Rb4K2AsP (C2/m) by r2SCAN → enthalpy of mixing ΔH_mix from the P63/mmc end members Rb2KAs and Rb2KP 0.705 meV atom⁻¹
Rb8K4AsP3 (Imm2) by SG4 → enthalpy of mixing ΔH_mix from the P63/mmc end members Rb2KAs and Rb2KP 0.694 meV atom⁻¹